Calculated properties

DFT (r2SCAN) predicts that Pt$_2$Sc$_2$Si [C2/c, #15] has an average QTAIM charge of Sc of 1.65 e, an average QTAIM charge of Pt of -1.59 e and an average QTAIM charge of Si of -0.12 e.